Simulation summary

PET-OMAD-S (machine-learned potential) predicts that Cu2 S4 Zn1 Zr1 (I-42m, no. 121) has a formation energy of -0.81 eV per atom. SCAN predicts that Br4 Cu1 Ga1 (C2/m, no. 12) (remark: doubtful) has a mean electron effective mass of 1.10 electron masses. r2SCAN predicts that N5 Ti3 V2 (Immm, no. 71) (-0.5% strain applied along the [100] axis) has a longest distance from V to its first shell of neighbours of 2.100 Å and a mean transverse strain of 0.133 %. r2SCAN gives TaN (F-43m) (on the lattice of HfN) a density of states within about 0.2 eV of the Fermi level of 0.675 states/eV per atom and a mean Fermi velocity of 3.657 10⁵ m/s. PBEsol gives Ge6 Se5 Te1 (Cm, no. 8) (+2.4% strain applied along the [001] axis) a lattice constant a of 6.855 Å, a lattice constant b of 11.88 Å, a lattice constant c of 7.021 Å, a density of 5.886 g/cm³, a mean distance to the nearest neighbour of 2.666 Å and a shortest distance from Te to its first shell of neighbours of 2.814 Å. r2SCAN predicts that Cd3Zn2S3Se2 (Cm) (+2.25% uniaxial strain along [001], other dimensions held) has a hole mass (harmonic mean over directions) of 0.332 m_e, an energy relative to the unstrained cell of 3.638 meV/atom and a uniaxial stress, positive in tension of 2.378 GPa. PW91 gives Co1 Rh1 (P-3m1, no. 164) a net magnetic moment of 0.00 μB per atom. PBE predicts that LaBiAl2O6 (P4/mmm) has a formation energy of -2.56 eV per atom.